SrMgZnGa2 (I-4m2) was studied in vdW-DF3-opt1 (remark: doubtful: it includes the strain energy of another functional's geometry), where its formation energy per atom equals -0.38 eV atom⁻¹.
Ga4CoRu2Sc (No. 166) was studied in r2SCAN+rVV10 (remark: doubtful: it includes the strain energy of another functional's geometry), where its formation energy per atom equals -0.39 eV atom⁻¹.
Within DFT-r2SCAN, Pd3Ti3Ge2Si (No. 189) is found to have a formation energy per atom of -0.77 eV atom⁻¹.
Within PET-OMat-S (machine-learned potential), SnSr2P2 (No. 36) is found to have a formation energy per atom of -0.82 eV atom⁻¹.
Within r2SCAN+SOC, ZrZn2Ge2 (No. 63) (remark: doubtful: it includes the strain energy of another functional's geometry) is found to have a formation energy per atom of -0.35 eV atom⁻¹.
AgYMg4 (No. 51) was studied in r2SCAN-L (remark: doubtful: it includes the strain energy of another functional's geometry), where its formation energy per atom equals -0.12 eV atom⁻¹.
Zn5Cu4Rh (No. 123) was studied in BEEF-vdW (remark: doubtful: it includes the strain energy of another functional's geometry), where its formation energy per atom equals -0.13 eV atom⁻¹.
Within optB86b-vdW, ordered Zn0.25Cd0.25Hg0.5S0.75Se0.25 (No. 6) (remark: doubtful: it includes the strain energy of another functional's geometry) is found to have a formation energy per atom of -0.45 eV atom⁻¹.
ordered Hf0.25Zr0.75SeTe (No. 8) was studied in rVV10, where its formation energy per atom equals -1.06 eV atom⁻¹.
Within r2SCAN+SOC, Au3Ba4 (No. 12) (remark: doubtful: it includes the strain energy of another functional's geometry) is found to have a formation energy per atom of -0.66 eV atom⁻¹.
Within DFT-HSE06, SnZnNb4C2 (No. 187) (remark: doubtful: it includes the strain energy of another functional's geometry) is found to have a formation energy per atom of -0.51 eV atom⁻¹.
Within DFT-r2SCAN, ordered Cs2Rb2Zn0.5Hg0.5Bi2 (No. 12) is found to have a formation energy per atom of -0.51 eV atom⁻¹.
Ga3Al2P5 (Imm2) was studied in DFT (LDA) (remark: doubtful: it includes the strain energy of another functional's geometry), where its formation energy per atom equals -0.48 eV atom⁻¹.
Within r2SCAN+rVV10+SOC, Ge4Si9C (No. 8) (remark: doubtful: it includes the strain energy of another functional's geometry) is found to have a formation energy per atom of 0.11 eV atom⁻¹.
Within PBEsol+D3, In2Zn2O5 (No. 160) is found to have a formation energy per atom of -1.58 eV atom⁻¹.
Al3ScBa6O12 (No. 38) was studied in DFT-PBEsol, where its formation energy per atom equals -2.92 eV atom⁻¹.